DFT results

| Crystal | Space group | Case | Method | Remark | Result |
|---|---|---|---|---|---|
| LaAgZnGa2 | I-4m2 | - | HSE06 | - | density of states within about 0.2 eV of the Fermi energy 0.328 states/eV per atom; shear modulus (VRH average) 48.64 GPa; Hill Young's modulus EH 120.5 GPa; single-crystal elastic constant C11 145.3 GPa; single-crystal elastic constant C12 29.37 GPa; single-crystal elastic constant C13 54.90 GPa |
| rhombohedral TiSiC2 | R3m, #160 | - | HSE06 | - | calculated minimum direct band gap 2.238 eV |
| Sr2CuZn | R3m | +2.4% uniaxial strain along [11-20] | HSEsol | - | mean atomic volume 33 A^3/atom |
| triclinic MnGa2S3O | P1, #1 | - | PBEsol | - | mean atomic volume 19 A^3/atom |
| cubic NbRuAs | F-43m, #216 | - | rSCAN | - | conduction-band effective mass 0.30 m_0 |
| BaSrCuO2Se | I4/mmm | +1% biaxial strain in the (001) plane | r2SCAN | - | unit-cell parameter a 5.671 angstrom; lattice parameter c 14.41 angstrom; density 5.727 g/cc; average nearest-neighbor distance 2.447 angstrom; distance from barium to the closest atom in its first coordination shell 2.717 angstrom; first-shell Ba bond distance (max.) 2.717 angstrom |
| triclinic RbB3S5 | P1, #1 | - | PBEsol | doubtful | direction-averaged hole mass mh (harmonic mean) 2.442 m_0 |
| TlPbTeI | R3m | - | r2SCAN | - | conduction-band effective mass 0.56 m_0 |
| orthorhombic Y2InSi | Amm2, #38 | - | r2SCAN | doubtful | avg. Fermi velocity vF 3.669 10⁵ m/s |
| rhombohedral Ti2GaP | R-3m, #166 | - | PBEsol | without LO-TO splitting | top zone-centre optical mode 441 cm⁻¹ |
| KLaF4 | P4/mmm | - | r2SCAN | - | mean atomic volume 17 A^3/atom |
| pyrochlore scandium pyrosilicate | Fd-3m, #227 | at a pressure of 8 GPa | AM05 | - | calculated energy band gap 3.9 eV |
| Al2ZrO5 | Cmcm | - | PBEsol | - | calculated minimum direct band gap 4.941 eV |
| tetragonal WMoGa | I4mm, #107 | - | PET-OMat-S (machine-learned potential) | - | incompressibility 198 GPa |
| orthorhombic KCaI3 (potassium calcium triiodide) | Cmcm, #63 | - | PBEsol | - | enthalpy of formation -1.8 eV/atom |
| tetragonal LiGaSe2 (lithium gallium diselenide) | P-4m2, #115 | - | SevenNet-l3i5 (machine-learned potential) | - | shear modulus (VRH average) 15.55 GPa; Hill Young's modulus EH 40.79 GPa; single-crystal elastic constant C11 72.23 GPa; single-crystal elastic constant C12 13.61 GPa; single-crystal elastic constant C13 25.33 GPa; single-crystal elastic constant C33 52.68 GPa |
| rhombohedral Sr2AuP | R3m, #160 | - | PBE0 | - | calculated energy band gap 1.5 eV |
| orthorhombic Al3BP3N | Pmm2, #25 | - | HSE03+SOC | - | conduction-band effective mass 0.61 m_0 |
| Ba2SrW2O9 | R-3m | +1.12% shear strain between [1-100] and [0001] | r2SCAN | without LO-TO splitting | top zone-centre optical mode 885 cm⁻¹ |
| tetragonal ZrNbRe2 | P4/mmm, #123 | - | PET-OMAD-S (machine-learned potential) | - | softest optical mode frequency at q = 0 (negative if unstable) 121.2 cm⁻¹ |
| tetragonal CsBaCl3 | P4/mbm, #127 | - | HSE06 | - | calculated energy band gap 6.3 eV |
| monoclinic ZnHgSSe | Cc, #9 | - | MACE-MPA-0 (machine-learned potential) | - | mean atomic volume 25 A^3/atom |
| rhombohedral Cd2InBiO6 | R3, #146 | - | HSE06 | - | calculated minimum direct band gap 1.444 eV |
| trigonal ZrTiSnS6 | P3m1, #156 | - | r²SCAN+D3(BJ) | - | mean atomic volume 22 A^3/atom |